DFT results

## tungsten (space group Im3̄m), (110)-oriented surface, 13.5-Å-thick slab
PBE results
electronic DOS in a window of about ±0.2 eV centered on the Fermi energy: 0.615 states/eV per atom

## 2H-tungsten telluride, 2D sheet, 3-layer-thick film
HSE06@PBE results
calculated min. direct gap: 1.577 eV

## HfNi4As2 (space group P42/mnm), neutral Hf-on-Ni antisite, 28-atom cell
r2SCAN results
average displacement of first-nearest-neighbor atoms away from the defect site: 0.089 angstrom
max. displacement of host atoms: 0.229 angstrom

## MgZn2O3 (space group C2), (100) surface, 9.7 Å film
PBEsol results
ionisation energy: 5.6 eV

## TaWMo2S8 (space group Pmm2)
r2SCAN+rVV10 results
electronic DOS in a window of about ±0.4 eV centered on the Fermi energy: 0.253 states/eV per atom

## Mo1 S1 Se1 (space group P3̄m1), 2D sheet, 4-layer-thick film
PBE+D3(BJ) results
energy of cleavage: 0.5 J/m2

## tetragonal hafnium dioxide, (100)-oriented surface, 5.4-Å-thick slab
PBE results
ionisation energy: 4.8 eV

## cubic perovskite SrFeO3 (space group Pm-3m)
r2SCAN results
electronic DOS in a window of about ±0.4 eV centered on the Fermi energy: 0.168 states/eV per atom
spin polarisation of the electronic states near the Fermi level: 12.74 %
largest atomic spin magnetic moment: 3.378 Bohr magnetons
lab value: ordered moment = 2.7 μB (cubic perovskite, for Fe, spiral order, near-stoichiometric oxygen)